r2SCAN+rVV10 gives CrTaF6 (Fm-3m, No. 225) a magnetic moment of 0.5 μB/atom.
DFT-PBEsol gives ZrTiGe2Si2 (C2) a bulk modulus B of 134 GPa.